DFT results

crystal; system; functional; remark; result
bare Ru(0001); "reaction [C8H17S]* + Ru(EtCp)2 → EtCp* + [C8H17S]Ru(EtCp) (Ru(EtCp)2 = bis(ethylcyclopentadienyl)ruthenium) at a full inhibitor layer of 1-octanethiol (bound by OctSH → C8H17S* + ½ H2; 5.7 per nm²), 1.57 nm² cell"; r2SCAN+rVV10; "not checked against measurements; an inhibitor lifts off the surface, over an unknown barrier; from a constrained structure, not a true saddle"; "transition-state energy relative to the separated reactants 7.63 eV; ETS − EIS, with the adsorbed state as initial state (IS) 8.08 eV"
OH-terminated amorphous SiO2 (4.1 OH nm⁻²); "reaction CoCp(CO)2 → Co(C5H5)(CO)* + CO (CoCp(CO)2 = dicarbonyl(cyclopentadienyl)cobalt) at a full inhibitor layer of bis(dimethylamino)dimethylsilane (bound by SiMe2(NMe2)2 + H* → SiC4H12N* + C2H7N; 2.1 per nm²), less one molecule per cell,, surface cell area 1.45 nm²"; rev-vdW-DF2//r2SCAN+rVV10; "not checked against measurements; one patch of a glass that a learned potential made; the reference layer relaxed to a lower form; the slab has a lower form"; "transition-state energy relative to the separated reactants 1.63 eV; ETS − EIS, with the adsorbed state as initial state (IS) 2.23 eV; ΔETS = ETS(with inhibitor) − ETS(without inhibitor), best site on each surface 0.22 eV; E(adsorbed products) − E(separated reactants) 1.59 eV; net reaction energy with reactants and products at infinite separation 1.79 eV"
pristine W(110); "reaction Hf(MeCp)2Me2 → C14H19Hf* + H* (by C-H scission; Hf(MeCp)2Me2 = dimethylbis(methylcyclopentadienyl)hafnium) at a full inhibitor layer of bis(dimethylamino)dimethylsilane (bound by SiMe2(NMe2)2 → SiC4H12N* + C2H6N*; 1.3 per nm²), less one molecule per cell,, surface cell area 1.48 nm²"; rev-vdW-DF2//r2SCAN+rVV10; "not checked against measurements; a higher saddle may lie on the way"; "transition-state energy relative to the separated reactants -1.27 eV; ETS − EIS, with the adsorbed state as initial state (IS) 0.24 eV; ΔETS = ETS(with inhibitor) − ETS(without inhibitor), best site on each surface 0.80 eV"
bare Pt(111); "reaction [C5H4N]* + MoO2Cl2 → Cl* + [C5H4N]MoO2Cl* at a full inhibitor layer of pyridine (bound by pyridine → C5H4N* + ½ H2; 4.2 per nm²), 1.67 nm² cell"; r2SCAN+rVV10; "not checked against measurements; an unconfirmed saddle"; transition-state energy relative to the separated reactants 0.71 eV
clean TiN(100); "reaction W(CO)6 → W(CO)5* + CO* at a full inhibitor layer of aniline (bound by aniline → C6H6N* + ½ H2; 4.5 per nm²), surface cell area 1.78 nm²"; rev-vdW-DF2//r2SCAN+rVV10; "not checked against measurements; an unconfirmed saddle"; "transition-state energy relative to the separated reactants 2.18 eV; ΔETS = ETS(with inhibitor) − ETS(without inhibitor), best site on each surface 2.79 eV"
pristine Ir(111); "reaction Ru(tmm)(CO)3 → C7H5O3Ru* + H* (by C-H scission; Ru(tmm)(CO)3 = tricarbonyl(trimethylenemethane)ruthenium) at a full inhibitor layer of aniline (bound by aniline → aniline*; 1.3 per nm²), surface cell area 1.59 nm²"; rev-vdW-DF2//r2SCAN+rVV10; "not checked against measurements; other bonds change too"; "transition-state energy relative to the separated reactants -2.44 eV; ΔETS = ETS(with inhibitor) − ETS(without inhibitor), best site on each surface -0.15 eV; E(adsorbed products) − E(separated reactants) -2.94 eV"
amorphous HfO2 with 6.7 OH per nm²; "reaction O-H* + Y(MeCp)3 → O-Y(MeCp)2* + MeCpH (Y(MeCp)3 = tris(methylcyclopentadienyl)yttrium) at a full inhibitor layer of butanethiol (bound by BuSH + OH* → C4H9S* + H2O; 3.3 per nm²), less one molecule per cell,, 1.19 nm² cell"; ωB97M-V//r2SCAN+rVV10; "not checked against measurements; an unconfirmed saddle; one patch of a glass that a learned potential made"; "transition-state energy relative to the separated reactants -0.64 eV; ETS − EIS, with the adsorbed state as initial state (IS) 0.99 eV; ΔETS = ETS(with inhibitor) − ETS(without inhibitor), best site on each surface 0.10 eV"
pristine Cu(111); "reaction Ru(tmm)(CO)3 → Ru(CO)3* + tmm* (Ru(tmm)(CO)3 = tricarbonyl(trimethylenemethane)ruthenium) at a full inhibitor layer of 2,2,6,6-tetramethyl-3,5-heptanedione (enol) (bound by Hthd → C11H19O2* + ½ H2; 1.3 per nm²), surface cell area 1.48 nm²"; r2SCAN+rVV10; "not checked against measurements; a higher saddle may lie on the way; from a constrained structure, not a true saddle; the inhibitors move aside, over an unknown barrier; the top may be a constrained point on the way into the layer"; "transition-state energy relative to the separated reactants -0.26 eV; ΔETS = ETS(with inhibitor) − ETS(without inhibitor), best site on each surface 0.27 eV"
pristine Mo(110); "reaction Mo(cht)(CO)3 → Mo(cht)(CO)2* + CO* (Mo(cht)(CO)3 = tricarbonyl(cycloheptatriene)molybdenum) at a full inhibitor layer of acetic acid (bound by AcOH → C2H3O* + O* + ½ H2; 3.9 per nm²), less one molecule per cell,, surface cell area 1.54 nm²"; rev-vdW-DF2//r2SCAN+rVV10; "not checked against measurements; a higher saddle may lie on the way"; "transition-state energy relative to the separated reactants -1.19 eV; ETS − EIS, with the adsorbed state as initial state (IS) 0.30 eV; ΔETS = ETS(with inhibitor) − ETS(without inhibitor), best site on each surface 3.75 eV"
Si(110), with one H on each top Si atom; reaction MoOCl4 → MoOCl3* + Cl* (opening one of the surface's Si-Si bonds), 1.25 nm² cell; rev-vdW-DF2//r2SCAN+rVV10; "r2SCAN+rVV10 missed its lab check on barriers; a higher saddle may lie on the way; a spin crossing wasn't calculated; an approximate top, which may be no true saddle; its electronic state is in doubt"; transition-state energy relative to the separated reactants 1.06 eV
amorphous WO3 with an OH density of 4.1 nm⁻², as a model of native W oxide; "reaction O-[C6H11]* + HfCl4 → O-HfCl3* + [C6H11]Cl at a full inhibitor layer of 3-hexyne (bound by hexyne + H* → C6H11*; 2.7 per nm²), surface cell area 1.46 nm²"; rev-vdW-DF2//r2SCAN+rVV10; "not checked against measurements; from a constrained structure, not a true saddle; one patch of a glass that a learned potential made"; "transition-state energy relative to the separated reactants 1.53 eV; ETS − EIS, with the adsorbed state as initial state (IS) 1.86 eV"
a-MoO3 with 4.1 OH/nm² (Mo native oxide model); "reaction Ru(EtCp)2 → C14H17Ru* + H* (by C-H scission; Ru(EtCp)2 = bis(ethylcyclopentadienyl)ruthenium) at a full inhibitor layer of aniline (bound by aniline + OH* → C6H6N* + H2O; 2.7 per nm²), surface cell area 1.46 nm²"; optB88-vdW//r2SCAN+rVV10; "not checked against measurements; from a constrained structure, not a true saddle; one patch of a glass that a learned potential made"; "transition-state energy relative to the separated reactants 0.33 eV; ETS − EIS, with the adsorbed state as initial state (IS) 1.61 eV; ΔETS = ETS(with inhibitor) − ETS(without inhibitor), best site on each surface 0.46 eV"